Crystal, Symmetry, System, Theory, Remark, Result
PtSSe on BiTeCl, -, -, r2SCAN+rVV10 with HSE06 band edges, -, conduction band offset of the top layer with respect to the bottom layer 1.908 eV
B1 Nb5 Si3, P63/mcm, "Va_Si^{0}, Si-rich", r²SCAN, ends as B on Si's site beside a vacancy of B, formation enthalpy 1.94 eV
MgBeSe2, Cm, -, r²SCAN, -, rms vibrational amplitude of magnesium along a single axis at T = 0 K 0.059 Å; rms vibrational amplitude of beryllium along a single axis at T = 0 K 0.071 Å; rms vibrational amplitude of selenium along a single axis at T = 0 K 0.043 Å
Ba2 Ca1 La1, P4mm, -, r²SCAN, -, Vzz at the Ca nucleus 0.90 ×10²¹ V/m²; electric field gradient asymmetry η at the calcium nucleus 0.00; Ca NQCC (absolute value) 0.892 MHz; frequency of the uppermost Ca NQR line 0.191 MHz
Au3 Ba6 Ir1, P21/c, -, r²SCAN, -, Vzz at the Ir nucleus -3.44 ×10²¹ V/m²; electric field gradient asymmetry η at the iridium nucleus 0.39; Ir NQCC (absolute value) 67.9 MHz; frequency of the uppermost Ir NQR line 34.8 MHz
"cubic ZnS(110)/cubic SiGe(110), fit 2", -, -, r2SCAN+rVV10, -, dipole at the interface -0.33 eV
Au3 K1 S1 Se1, P3m1, -, r2SCAN+rVV10, -, Au NQCC (absolute value) 505 MHz; frequency of the uppermost Au NQR line 253 MHz
NiPt3, P-6m2, -, r²SCAN, -, Fermi-level DOS including spin-orbit effects 0.86 per eV per atom
CaMnO3, Imma, -, r2SCAN with spin–orbit coupling, -, manganese orbital moment m_orb for S ∥ a -0.015 μ_B; Mn orbital moment for magnetization along the b axis -0.015 μ_B
Ba2 Bi1 O6 Sb1, C2/m, "Ba_Bi, in the growth that favours it most", r2SCAN with HSE06 band edges, -, formation energy (EF = Eg/2) -0.44 eV
Fe4 Ir1 Ni7, P-1, Mössbauer signal from 193Ir nuclei, r²SCAN, -, ΔEQ(Ir) -0.60 mm/s; Vzz at the Ir nucleus -3.88 ×10²¹ V/m²; electric field gradient asymmetry η at the iridium nucleus 0.23
Ba1 Hf2 O5, C2/m, "Mn_Hf, site 4i at 0.46 0 0.29", r2SCAN with HSE06 band edges, further charges may be stable, emission linewidth at room temperature for electron capture by the 0 charge state 0.79 eV
pyrochlore Lu2Ru2O7, -, "Va_Ru^{0}, Ru-rich", r²SCAN, ends as Lu on Ru's site beside a vacancy of Lu, formation enthalpy 3.46 eV
Al1 Se1 Sn1, R-3m, n-type carriers, HSE06 with spin–orbit coupling, -, thermoelectric power (TEP) at room temperature with doping of 1e+18 per cubic centimetre -11 uV/K; thermoelectric power (TEP) at room temperature with doping of 1e+19 per cubic centimetre -14 uV/K; thermoelectric power (TEP) at room temperature with doping of 1e+20 per cubic centimetre -32 uV/K
Al2 Ga1 V6, P-1, -, r²SCAN, -, formation energy relative to the convex hull 97 meV atom⁻¹
Ca2Bi2Se5, P-3m1, holes, r2SCAN with spin–orbit coupling, "The undoped crystal's own electrons and holes change the coefficient by 10 μV/K or more up to 10¹⁸ per cm³ at 600 K and up to 10¹⁹ at 900 K, and the second set's often at heavier doping and lower temperature too. Those values, of which some even have their sign reversed, hang on the gap, and on giving electrons and holes the same relaxation time. r2SCAN usually makes a gap too narrow. HSE06 gives these bands a gap of 0.72 eV", thermoelectric power (TEP) at 900 K with doping of 1e+18 per cubic centimetre -11 uV/K